r2SCAN+D3(BJ) run on C4H5N2O3P in P21/c, monoclinic finished: d_min(N–first shell) = 1.328 angstrom, longest N–X distance (X = first-shell neighbor) = 1.499 angstrom
HSE run on SrCaFeN2 in C2/m, monoclinic finished: d_min(N–first shell) = 1.891 angstrom, longest N–X distance (X = first-shell neighbor) = 1.958 angstrom